| crystal | space group | functional | result |
|---|---|---|---|
| PdBrCl | P21/c | r²SCAN+rVV10 shifted to the HSE06 gap | RI at 589 nm (vibration direction 28° from a) 2.81; n (λ = 589 nm, E at 41° to c) 3.87; b-axis refractive index at 589 nm 4.03 |
| Nd2US5 | Pnma | r²SCAN shifted to the HSE06 gap | refractive index at 589 nm for light polarized along a 2.88; b-axis refractive index at 589 nm 3.00; index of refraction along c at a wavelength of 589 nm 2.95 |
| NaGdTi2O6 | Pmn21 | r²SCAN shifted to the HSE06 gap | refractive index at 589 nm for light polarized along a 2.32; b-axis refractive index at 589 nm 2.35; index of refraction along c at a wavelength of 589 nm 2.29 |
| VO(S2O7)(SO4) | P-1 | r²SCAN+rVV10 shifted to the HSE06 gap | refractive index at 589 nm in a direction 23° from the b axis 1.41; n (λ = 589 nm, E at 29° to c) 1.96; RI at 589 nm (vibration direction 9° from a) 2.06 |